Computed values

r²SCAN gives TiAl<sub>2</sub>Ge in I-4m2, no. 119 (treated as non-magnetic) a volume of 15 Å³/atom. r²SCAN gives RbPt<sub>4</sub>P in C2/m, no. 12 (treated as non-magnetic) a volume of 21 Å³/atom.